First-principles data

With PBEsol, with HSE06's band energies, we obtain for Rb2PtICl3 (Amm2) a momentum relaxation time of holes of 1 fs, a hole mobility from full matrix elements, along the best axis of 2 cm²/(V s), a holes' density-of-states mass on HSE06's bands of 4.22 mₑ, a size of the Seebeck coefficient with 10¹⁸ holes per cm³, by that model of 670 μV/K and a weighted hole mobility, the mobility times the density-of-states mass to the power 3/2 of 8 cm²/(V s).

With PBEsol, with HSE06's band energies, we obtain for zinc-blende ZnSe (F-43m) a momentum relaxation time of holes of 31 fs, a hole mobility from full matrix elements, along the best axis of 81 cm²/(V s), a holes' density-of-states mass on HSE06's bands of 0.99 mₑ, a size of the Seebeck coefficient with 10¹⁸ holes per cm³, by that model of 450 μV/K, a weighted hole mobility, the mobility times the density-of-states mass to the power 3/2 of 80 cm²/(V s) and an acoustic phonons' share of the holes' resistance, to the nearest 5% of 5 %.